{"compound": "Zr2Pd2AlSb", "space_group": "I-42d", "method": "r2SCAN", "lowest optical phonon frequency at Γ (imaginary shown as negative) [cm^-1]": 107.8}
{"compound": "Ti₃AuC", "space_group": "Pm3̄m", "system": "Hf_Ti, 1 in every 21 substituted", "method": "HSE06", "remark": "doubtful: it includes the strain energy of another functional's geometry", "substitution energy [eV]": 0.30}
{"compound": "TaCoNiAl", "space_group": "F4̄3m", "system": "(110) surface plane, 4.2 Å thick layer", "method": "LDA", "electronic density of states near the Fermi level (within about 0.2 eV) [states/eV per atom]": 1.173}
{"compound": "TaZn₃", "space_group": "P6₃/mmc", "method": "r2SCAN", "lattice parameter along the a axis [angstrom]": 5.509, "lattice constant c [angstrom]": 8.932, "calculated density [g cm⁻³]": 10.67, "average nearest-neighbor distance ⟨dNN⟩ [angstrom]": 2.718, "minimum interatomic distance [angstrom]": 2.686}
{"compound": "Ba₂Cu₂CoO₂S₂", "space_group": "I4/mmm", "system": "neutral Heᵢ, 36 atoms/cell", "method": "PBEsol+DMFT", "largest lasting magnetic moment of any d shell in the paramagnetic regime [μ_B]": 2.662, "max. d-shell μ_inst [μ_B]": 2.722}
{"compound": "Li₃Ag₈", "space_group": "C2/m", "method": "r2SCAN", "formation energy per atom [eV atom⁻¹]": -0.13}
{"compound": "triclinic IrTe₂", "system": "Sb_Te (site 3 of 5), 1 in every 30 substituted", "method": "LDA", "remark": "doubtful: it includes the strain energy of another functional's geometry", "substitution energy [eV]": 0.14}
{"compound": "Co2Al5", "space_group": "P63/mmc", "system": "Sn substituting for Al (next to 10 Al and 3 Co), 1 in 20", "method": "PET-OMat-S (machine-learned potential)", "substitution energy [eV]": 1.14}
{"compound": "PbF3", "space_group": "Fm-3m", "system": "(001) surface, 9.0 Å film", "method": "HSE06", "calculated minimum direct energy gap [eV]": 4.670}
{"compound": "Hf₆CoPd₂", "space_group": "Amm2", "method": "HSEsol", "electronic density of states near the Fermi level (within about 0.2 eV) [states/eV per atom]": 0.797}
{"compound": "K₂MgGeS₄", "space_group": "I4̄2m", "system": "(100) surface plane, 7.6 Å thick layer", "method": "r2SCAN", "calculated minimum direct energy gap [eV]": 3.550}
{"compound": "Ca₄AuAg₂In", "space_group": "R3̄m", "system": "Ga_Au, 1 in every 4 substituted", "method": "HSE12", "electronic density of states near the Fermi level (within about 0.4 eV) [states/eV per atom]": 0.424}
{"compound": "Pd₂Cu₂Sn", "space_group": "C2/m", "method": "r2SCAN", "minimum interatomic distance [angstrom]": 2.531}
{"compound": "Rb₂NaRhBr₆", "system": "(101̄0) slab, thickness: approx. 13 Å, indexing: ordered cell, substitution: Tl for outermost Rb", "method": "sX-LDA", "EA [eV]": 4.27}
{"compound": "Cs₄HF₂Br", "space_group": "Pmmm", "method": "HSE06", "formation energy per atom [eV atom⁻¹]": -1.82}
{"compound": "Ni₂C", "space_group": "I4/mcm", "method": "PBEsol", "average volume per atom [Å3/atom]": 8.5}